Computed values

DFT-r2SCAN predicts that tetragonal intermetallic LaTi$_{2}$Ir$_{2}$ (space group I4/mmm) has an average QTAIM atomic volume of La of 21.8 Å3, an average QTAIM atomic volume of Ti of 10.8 Å3 and an average QTAIM atomic volume of Ir of 28.4 Å3.

DFT-r2SCAN predicts that tetragonal intermetallic ScRhAu$_{2}$ (space group I$\bar{4}$m2) has an average QTAIM atomic volume of Sc of 9.9 Å3, an average QTAIM atomic volume of Rh of 17.8 Å3 and an average QTAIM atomic volume of Au of 19.6 Å3.

DFT-r2SCAN predicts that hexagonal intermetallic Hf$_{9}$Re$_{4}$Fe (space group P6$_{3}$/mmc) has an average QTAIM atomic volume of Hf of 17.0 Å3, an average QTAIM atomic volume of Re of 22.8 Å3 and an average QTAIM atomic volume of Fe of 22.0 Å3.

r2SCAN+U gives tetragonal potassium uranium fluoride (K₃UF₇) (space group I4₁/a) an average QTAIM atomic volume of K of 19.5 Å3, an average QTAIM atomic volume of U of 16.5 Å3 and an average QTAIM atomic volume of F of 16.7 Å3.

DFT-r2SCAN predicts that orthorhombic ScCo$_{6}$Ge$_{6}$ (scandium cobalt germanide) (space group Imm2) has an average QTAIM atomic volume of Sc of 10.3 Å3, an average QTAIM atomic volume of Co of 11.4 Å3 and an average QTAIM atomic volume of Ge of 14.7 Å3.

DFT-r2SCAN predicts that tetragonal Ca$_{3}$CdS$_{4}$ (calcium cadmium sulfide) (space group P4/mmm) has an average QTAIM atomic volume of Ca of 13.1 Å3, an average QTAIM atomic volume of Cd of 17.6 Å3 and an average QTAIM atomic volume of S of 30.6 Å3.

DFT-r2SCAN gives B2 CoGa (space group Pm-3m) an average QTAIM atomic volume of Co of 11.9 Å3 and an average QTAIM atomic volume of Ga of 11.4 Å3.

r2SCAN+U predicts that monoclinic Na$_{2}$NiRhO$_{4}$ (sodium nickel rhodium oxide) (space group P2/m) has an average QTAIM atomic volume of Na of 7.5 Å3, an average QTAIM atomic volume of Ni of 8.8 Å3, an average QTAIM atomic volume of Rh of 11.3 Å3 and an average QTAIM atomic volume of O of 12.2 Å3.

DFT-r2SCAN predicts that hexagonal intermetallic Ca$_{2}$RhZn$_{3}$ (space group P6$_{3}$/mmc) has an average QTAIM atomic volume of Ca of 13.9 Å3, an average QTAIM atomic volume of Rh of 25.5 Å3 and an average QTAIM atomic volume of Zn of 19.5 Å3.

DFT-r2SCAN predicts that tetragonal ordered Sr₀.₅Ca₀.₅Y (space group P4mm) has an average QTAIM atomic volume of Sr of 32.5 Å3, an average QTAIM atomic volume of Ca of 30.5 Å3 and an average QTAIM atomic volume of Y of 47.3 Å3.

DFT-r2SCAN gives C15 Laves phase Rh$_{2}$Ba an average QTAIM atomic volume of Ba of 21.5 Å3 and an average QTAIM atomic volume of Rh of 19.6 Å3.

DFT-r2SCAN gives tetragonal MgNi$_{15}$Ge$_{4}$ (magnesium nickel germanide) (space group P4/mmm) an average QTAIM atomic volume of Mg of 4.7 Å3, an average QTAIM atomic volume of Ni of 11.3 Å3 and an average QTAIM atomic volume of Ge of 12.3 Å3.

DFT-r2SCAN gives tetragonal intermetallic LaPd$_{6}$Au (space group P4/mmm) an average QTAIM atomic volume of La of 17.4 Å3, an average QTAIM atomic volume of Pd of 16.7 Å3 and an average QTAIM atomic volume of Au of 18.2 Å3.

DFT-r2SCAN gives PtAl6Si2 (space group P-62m) an average QTAIM atomic volume of Pt of 35.9 Å3, an average QTAIM atomic volume of Al of 8.6 Å3 and an average QTAIM atomic volume of Si of 28.6 Å3.

DFT-r2SCAN gives trigonal Ca$_{3}$V$_{2}$Cu$_{2}$P$_{4}$ (calcium vanadium copper phosphide) (space group P$\bar{3}$m1) an average QTAIM atomic volume of Ca of 13.2 Å3, an average QTAIM atomic volume of V of 12.6 Å3, an average QTAIM atomic volume of Cu of 15.9 Å3 and an average QTAIM atomic volume of P of 26.5 Å3.

r2SCAN+rVV10 predicts that monoclinic La$_{6}$PtSe$_{5}$ (lanthanum platinum selenide) (space group C2/m) has an average QTAIM atomic volume of La of 23.1 Å3, an average QTAIM atomic volume of Pt of 36.4 Å3 and an average QTAIM atomic volume of Se of 32.7 Å3.

DFT-r2SCAN gives monoclinic CoFeGeSi (space group P2$_{1}$) an average QTAIM atomic volume of Fe of 10.8 Å3, an average QTAIM atomic volume of Co of 11.1 Å3, an average QTAIM atomic volume of Ge of 12.7 Å3 and an average QTAIM atomic volume of Si of 11.4 Å3.

DFT-r2SCAN predicts that trigonal Sr$_{5}$Nb$_{4}$O$_{15}$ (strontium niobium oxide) (space group P$\bar{3}$m1) has an average QTAIM atomic volume of Sr of 16.4 Å3, an average QTAIM atomic volume of Nb of 8.9 Å3 and an average QTAIM atomic volume of O of 13.5 Å3.

r2SCAN+rVV10 gives tetragonal Sr$_{3}$BiSe$_{4}$ (strontium bismuth selenide) (space group I4/mmm) an average QTAIM atomic volume of Sr of 19.5 Å3, an average QTAIM atomic volume of Bi of 29.3 Å3 and an average QTAIM atomic volume of Se of 38.1 Å3.

DFT-r2SCAN predicts that tetragonal intermetallic RuPd$_{4}$Al$_{5}$ (space group P4/mmm) has an average QTAIM atomic volume of Ru of 22.9 Å3, an average QTAIM atomic volume of Pd of 21.5 Å3 and an average QTAIM atomic volume of Al of 6.2 Å3.

DFT-r2SCAN gives KAcCu2H6 (space group C2/c) an average QTAIM atomic volume of K of 22.1 Å3, an average QTAIM atomic volume of Ac of 26.0 Å3, an average QTAIM atomic volume of Cu of 16.2 Å3 and an average QTAIM atomic volume of H of 11.1 Å3.

DFT-r2SCAN gives tetragonal intermetallic TiCuZn$_{6}$ (space group P4/mmm) an average QTAIM atomic volume of Ti of 11.2 Å3, an average QTAIM atomic volume of Cu of 13.4 Å3 and an average QTAIM atomic volume of Zn of 14.4 Å3.

r2SCAN+rVV10 gives monoclinic InSr$_{2}$SbP (space group P2$_{1}$/m) an average QTAIM atomic volume of Sr of 21.5 Å3, an average QTAIM atomic volume of In of 30.8 Å3, an average QTAIM atomic volume of Sb of 51.3 Å3 and an average QTAIM atomic volume of P of 37.7 Å3.

r2SCAN+rVV10 gives SnCsIBr$_{2}$ perovskite (space group P4/mmm) an average QTAIM atomic volume of Cs of 44.4 Å3, an average QTAIM atomic volume of Sn of 22.4 Å3, an average QTAIM atomic volume of I of 52.0 Å3 and an average QTAIM atomic volume of Br of 42.8 Å3.